Calculated properties

Ca₂MgMnSe₄ (P2/m) was studied in r2SCAN meta-GGA, where its electron effective mass equals 0.80 m_e.
Cs2PaBr5Cl (I4mm) was studied in r2SCAN+rVV10, where its electron effective mass equals 7.90 m_e.
Within r2SCAN meta-GGA, scandium(III) tellurite (P2₁/c) is found to have an electron effective mass of 4.10 m_e.
NaMgBr₂Cl (Cmcm) was studied in r2SCAN meta-GGA, where its electron effective mass equals 0.33 m_e.
Cs₂BiPaO₆ (Fm3̄m) was studied in r2SCAN meta-GGA, where its electron effective mass equals 0.47 m_e.
Within r2SCAN meta-GGA, BaTa(PO₄)₂ (C2/m) is found to have an electron effective mass of 4.90 m_e.
Within r2SCAN+rVV10, Cs₂RbMg₂Br₇ (I4/mmm) is found to have an electron effective mass of 0.44 m_e.
Within r2SCAN meta-GGA, Ta₄Pt₅Ge₅ (I4̄) is found to have an electron effective mass of 0.58 m_e.
Within r2SCAN+rVV10, C₁₂H₁₅N₃O (P1̄) is found to have an electron effective mass of 7.50 m_e.
Within r2SCAN+rVV10, C₁₃H₁₁FO₄ (P1̄) is found to have an electron effective mass of 9.90 m_e.
Ba₃CaP₂Cl₂ (Cm) was studied in r2SCAN+rVV10, where its electron effective mass equals 0.50 m_e.
C₁₆H₁₄N₄OS (P1̄) was studied in r2SCAN+rVV10, where its electron effective mass equals 17.00 m_e.